## B4P3N (P-43m)
TPSS results
remark: doubtful: it includes the strain energy of another functional's geometry
E_mix (ref. BN and BP, both F-43m): 347.7 meV/atom